Computed values

SevenNet-l3i5 (machine-learned potential) gives neutral hydrogen at an interstitial site (H$_{\mathrm{i}}$) in cubic Hf$_{3}$N$_{4}$ (28-atom cell, N-rich) a formation energy of 1.29 eV.
DFT (r2SCAN) gives Ga$_{4}$PBiSb$_{2}$ [No. 111] a bulk modulus of 56 GPa.
DFT-PBEsol gives a neutral Cu interstitial in Mn2FeWO6 [R3] (40-atom cell) a density of states within about 0.4 eV of the Fermi level of 0.409 states/eV per atom, a spin polarisation near the Fermi level of -82.69 %, a net spin moment of the cell of 15 μB and a largest spin moment on one atom of 3.878 μB.
r2SCAN+D3(BJ)-ATM predicts that the (001) surface of Ag2ClF2 [Fddd] (7.1 Å film) has a density of states within about 0.2 eV of the Fermi level of 0.409 states/eV per atom.
HISS gives the (100) YPd$_{2}$Zn$_{4}$ surface [No. 136] (11.0 Å film) a work function of 4.06 eV.
In experiments on undoped Ru4CeP12 (filled skutterudite, Im-3), the band gap is 0.09 eV (resistivity). ωB97X predicts that a neutral vacancy on the ruthenium sublattice (VRu) in cubic Ru4CeP12 [Im-3] (34 atoms per supercell) (remark: doubtful) has a theoretical widest gap near the Fermi level of 2.922 eV and a theoretical gap between filled and empty levels of 2.922 eV.
DFT-PBEsol predicts that a manganese dopant on an iron site (Mn$_{\mathrm{Fe}}$) in FePt$_{2}$Cu [No. 47] (1 in 8) has a substitution energy of -0.48 eV.
PET-OMAD-S (machine-learned potential) predicts that a neutral Ga interstitial in BaGa [P63/mmc] (24-atom cell, Ba-rich) has a formation energy of 1.00 eV.
DFT (r2SCAN) gives the (100) surface of La4GaSb [C2/c] (8.2 Å film) a theoretical band gap of 0.00 eV.
SCAN+rVV10 gives a neutral oxygen monovacancy (V$_{\mathrm{O}}$) (site 2 of 3) in Ta$_{2}$O$_{5}$ [No. 63] (42-atom cell, O-rich) (remark: doubtful: it includes the strain energy of another functional's geometry) a formation energy of 5.99 eV.
DFT-PBEsol predicts that the (100) ScRuNiSi$_{2}$ surface [No. 119] (5.8 Å film) has a surface energy of 2.31 J/m2.
In experiments on bulk HgS (P3121), the band gap is 2.0 eV (red form). hybrid DFT (HSE06) predicts that the (001) surface of HgS [P42/mnm] (12.5 Å film) has a theoretical band gap of 1.33 eV.